First-principles data

Ti8In2N4SeS [Imm2] / r2SCAN / average bond length from Se to its 6 closest atoms: 2.557 angstrom
Sc6As2SeS [#6] / r2SCAN / average bond length from Se to its 6 closest atoms: 2.673 angstrom / average bond length from S to its 6 closest atoms: 2.587 angstrom
Pb6Sn4S6Te3Se [#8] / PBEsol / average bond length from Se to its 6 closest atoms: 3.039 angstrom / average bond length from Te to its 6 closest atoms: 3.141 angstrom
Sc3As2Se [#15] / r2SCAN / average bond length from Se to its 6 closest atoms: 2.778 angstrom
Ti5SeS3 [#8] / r2SCAN / average bond length from Se to its 6 closest atoms: 2.613 angstrom / average bond length from S to its 6 closest atoms: 2.499 angstrom
Pb6SeS2Br6 [#12] / r²SCAN+rVV10 / average bond length from Se to its 6 closest atoms: 3.066 angstrom / average bond length from S to its 6 closest atoms: 3.007 angstrom
Sc8Te3Se5 [#44] / r2SCAN / average bond length from Se to its 6 closest atoms: 2.800 angstrom
SnPb5S3Se3 [Cm] / r2SCAN / average bond length from Se to its 6 closest atoms: 3.057 angstrom